DFT results

* the gas-phase dissociative electron attachment e⁻ + TiO(OH)2 → TiO(OH)⁻ + OH: CCSD(T)//ωB97X-D3(BJ) (remark: not checked against measurements; some of this molecule's thresholds have a large triples correction; a ground state's spin is unsure) thermodynamic threshold (T = 0 K) 4.33 eV